{"formula": "NbNiTe5", "sg": "P21/m", "case": "Co-on-Ni substitution, 1-in-4 replacement", "xc": "rVV10", "substitution energy [eV]": 0.30}
{"formula": "CdNb2O6", "sg": "C2/m", "xc": "DFT-PBEsol", "formation energy [eV/atom]": -2.44}
{"formula": "CsGeBiBr6", "sg": "P312", "case": "(11-20) surface, 3.6 Å film", "xc": "HSE12s", "calculated band gap [eV]": 3.24}
{"formula": "Ni5O8", "sg": "R-3m", "case": "S-on-O substitution (3-fold site), 1-in-16 replacement", "xc": "PBEsol+DMFT", "largest lasting moment of a d shell in the paramagnet [μB]": 1.841, "largest instantaneous moment of a d shell [μB]": 1.891}
{"formula": "NbPd2", "case": "(010)-oriented film, thickness ≈ 10 Å, Ni substituted for the outermost Pd", "xc": "DFT-PBEsol", "work function [eV]": 4.30}
{"formula": "Fe5Co7", "sg": "P3m1", "xc": "PBEsol+DMFT", "largest instantaneous moment of a d shell [μB]": 2.158}
{"formula": "ScGa2AlN4", "sg": "P-4m2", "case": "neutral Ga vacancy, 32-atom simulation cell", "xc": "HLE17", "remark": "doubtful: the cell, or its vacuum, may be too small for this result", "net spin moment of the cell [μB]": 0.998, "largest spin moment on one atom [μB]": 0.390}
{"formula": "RhTeBr", "sg": "P21/m", "xc": "rVV10", "bulk modulus [GPa]": 39}
{"formula": "Zr3NbSi4C8", "sg": "Pm", "case": "neutral Si vacancy (site 4 of 4), 32-atom simulation cell, with respect to the elemental phases", "xc": "hybrid DFT (HSE06)", "remark": "doubtful: it includes the strain energy of another functional's geometry", "formation energy [eV]": 3.87}
{"formula": "Al2BAs3", "sg": "Imm2", "case": "(010) slab, slab thickness = 17.1 Å", "xc": "DFT (LDA)", "calculated band gap [eV]": 0.58}
{"formula": "La3SnO3", "sg": "C2/m", "case": "In-on-Sn substitution, 1-in-4 replacement", "xc": "DFT (r2SCAN)", "remark": "doubtful", "substitution energy [eV]": 0.50}
{"formula": "InGaPAs", "sg": "P2", "case": "neutral In-on-As antisite (site 2 of 2), 24-atom cell", "xc": "DFT-PBEsol", "calculated gap between filled and empty levels [eV]": 0.000}